V_Si× (site 7 of 9) in monoclinic Sn₆GeSi₉ (space group Cm, no. 8) (supercell size: 48 atoms, reference: pure elements) was studied in DFT (r2SCAN) (remark: doubtful: a label or description may not fit the structure that was computed), where its formation enthalpy equals 0.19 eV.